{"compound": "monoclinic PS₂", "space_group": "P2₁, No. 4", "method": "r2SCAN+rVV10", "heat of formation [eV per atom]": -0.12}
{"compound": "orthorhombic Ac₂MnFeO₆", "space_group": "Cmmm, No. 65", "method": "r2SCAN+U", "heat of formation [eV per atom]": -2.90}
{"compound": "trigonal SnSiSe₃", "space_group": "P3̄1m, No. 162", "method": "r2SCAN+rVV10", "heat of formation [eV per atom]": -0.45}
{"compound": "tetragonal Ti₂NiPt₂CuZn₂", "space_group": "P4̄m2, No. 115", "method": "r2SCAN", "heat of formation [eV per atom]": -0.59}
{"compound": "orthorhombic BaDy₂CoO₅", "space_group": "Immm, No. 71", "method": "r2SCAN+U", "heat of formation [eV per atom]": -3.17}
{"compound": "tetragonal Rh₃PdZn₄", "space_group": "P4/mmm, No. 123", "method": "r2SCAN", "heat of formation [eV per atom]": -0.50}
{"compound": "monoclinic KLa₅C₂Cl₁₀", "space_group": "P2₁/c, No. 14", "method": "r2SCAN+rVV10", "heat of formation [eV per atom]": -2.36}
{"compound": "tetragonal ZrRhGa₅", "space_group": "P4/mmm, No. 123", "method": "r2SCAN", "heat of formation [eV per atom]": -0.56}
{"compound": "tetragonal Hf₂ZrPd", "space_group": "P4/mmm, No. 123", "method": "r2SCAN", "heat of formation [eV per atom]": -0.34}
{"compound": "tetragonal IrAuZn", "space_group": "P4/nmm, No. 129", "method": "r2SCAN", "heat of formation [eV per atom]": -0.15}
{"compound": "orthorhombic RbAgNpSe₃", "space_group": "Cmcm, No. 63", "method": "r2SCAN+rVV10", "heat of formation [eV per atom]": -1.32}
{"compound": "orthorhombic Mn₂Pd₃Au₃", "space_group": "Immm, No. 71", "method": "r2SCAN", "heat of formation [eV per atom]": -0.30}
{"compound": "monoclinic Ti₆CS₂", "space_group": "C2/m, No. 12", "method": "r2SCAN", "heat of formation [eV per atom]": -1.05}
{"compound": "orthorhombic NbAlB", "space_group": "Cmcm, No. 63", "method": "r2SCAN", "heat of formation [eV per atom]": -0.58}
{"compound": "cubic manganese bismuth selenide (Bi₂MnSe₄)", "space_group": "Fd3̄m, No. 227", "method": "r2SCAN+rVV10", "heat of formation [eV per atom]": -0.53}
{"compound": "LiZnAcF6", "space_group": "P312", "method": "r2SCAN", "heat of formation [eV per atom]": -3.53}